Computed values

## Hg3ZnSe2Te2 (space group No. 160)
PET-OMat-S (machine-learned potential) results
C44: 12.91 GPa
Hill-averaged Poisson ratio: 0.332
aggregate compressional wave velocity VP: 2.884 km s⁻¹
S-wave velocity of the polycrystalline material: 1.447 km s⁻¹
elastic Debye temperature θD: 152.2 K

## PbCdSn2Se4 (space group No. 12)
r²SCAN results
frequency of the lowest Γ-point optical mode (negative values denote imaginary frequencies): 22.97 cm-1

## Rh2Ni3 (space group No. 71), (100) plane strained biaxially by -0.5%
SevenNet-l3i5 (machine-learned potential) results
remark: without LO-TO splitting
highest phonon wavenumber at q = 0 (without LO–TO splitting): 238 cm-1

## CaLiP (space group P63/mmc)
rMS-RPBEl results
average volume per atom: 20.0 A^3/atom

## Bi2Si2O7 (space group No. 12)
r²SCAN+D3(BJ)-ATM results
hole conductivity effective mass (directional harmonic mean): 0.940 m₀

## Hg3Ga3Sb2AsTe3 (space group No. 8)
GGA-PBEsol results
remark: doubtful: it relaxed to a cell whose proportions differ from the given one's by over 8%
formation energy per atom: -0.13 eV per atom

## Cs4AuCuAs2 (space group C2/m), +0.75% uniaxial strain along [100]
HISS results
computed energy gap: 1.70 eV

## Ti3PtB4 (space group No. 47)
BLYP results
D(E) averaged from about 0.2 eV below to about 0.2 eV above EF: 0.344 states/eV per atom

## Zr3In3Al2 (space group No. 189)
optB88-vdW results
D(E) averaged from about 0.2 eV below to about 0.2 eV above EF: 0.607 states/eV per atom

## SnS2 (space group Fd-3m), +1.8% shear strain between [001] and [110]
GGA-PBEsol results
strain-induced change in total energy: 0.812 meV atom⁻¹
shearing stress: 0.625 GPa

## InB3N4 (space group P-43m)
GFN1-xTB (tight binding) results
remark: without LO-TO splitting
highest phonon wavenumber at q = 0 (without LO–TO splitting): 892 cm-1

## Cs2SrSnTe4 (space group No. 121), at the lattice parameters of Rb2SrSnTe4
GGA-PBEsol results
remark: without LO-TO splitting
highest phonon wavenumber at q = 0 (without LO–TO splitting): 176 cm-1

## Sc2S2Te (space group No. 164)
GGA-PBEsol results
hole conductivity effective mass (directional harmonic mean): 0.295 m₀
GH: 23.67 GPa
Hill Young's modulus EH: 64.08 GPa
C11: 96.50 GPa
C12: 65.59 GPa

## MoC (space group Cmcm), at 8 GPa
DFT-LDA results
D(E) averaged from about 0.2 eV below to about 0.2 eV above EF: 0.459 states/eV per atom
mean Fermi velocity ⟨vF⟩: 6.106 10⁵ m/s

## In4SSe (space group C2/m), +2% biaxial strain in the (001) plane
PET-OMAD-S (machine-learned potential) results
average volume per atom: 25.8 A^3/atom

## NbO (space group No. 221), at a pressure of 7.5 GPa
GGA-PBEsol results
ρ(300 K): 13.2 micro-ohm cm
measured: NbO (Pm-3m) at ambient pressure: resistivity = 20 μΩ cm (300 K, approximate, NbOx with x 0.98 to 1.02)

## RbAlO2 (space group I-42d)
DFT-LDA results
formation energy per atom: -2.94 eV per atom

## CuAl2AsTe2 (space group No. 119)
DFT-LDA results
elastic Debye temperature θD: 280.3 K

## LaAl3C3 (space group P63/mmc)
PET-MAD-S 1.6 (machine-learned potential) results
C44: 117.0 GPa
Hill-averaged Poisson ratio: 0.178
aggregate compressional wave velocity VP: 8.037 km s⁻¹
S-wave velocity of the polycrystalline material: 5.032 km s⁻¹
elastic Debye temperature θD: 694.0 K

## Sn3Si5GeC3 (space group No. 8), (001) plane strained biaxially by +1.5%
HISS+SOC results
computed energy gap: 0.59 eV

## PtAgCu3 (space group Cm)
HSE results
D(E) averaged from about 0.4 eV below to about 0.4 eV above EF: 0.268 states/eV per atom

## Ge3Sn2Se4Te (space group R3m)
HSE results
computed minimum vertical band gap: 0.659 eV

## BaMgCuAs2 (space group No. 119)
r²SCAN results
formation energy per atom: -0.82 eV per atom

## α-Bi2Se3, uniaxially strained by -1.5% along [0001]
DFT-LDA results
frequency of the lowest Γ-point optical mode (negative values denote imaginary frequencies): 47.28 cm-1